Crystal	System	Method	Remark	r(Al_attacked–N_leaving) [angstrom]	Distance of the molecule's attacking hydrogen atom from the attacked aluminum atom [angstrom]	H–H separation between the attacking and transferring atoms of the molecule [angstrom]	N(leaving)–H(transferred) distance [angstrom]
amorphous Al3O3N	reaction Al-N + H2 → Al-H + H-N of one molecule with one Al-N bond, at one 1.97 Å bond picked as typical, with the attacked Al bonded to 3 O and 2 N, and the leaving N to 4 Al at angles of 88°, 98° and 124° to the bond, in the product	r²SCAN+rVV10	a learned potential made the glass; other bonds change too	2.71	1.64	2.01	1.03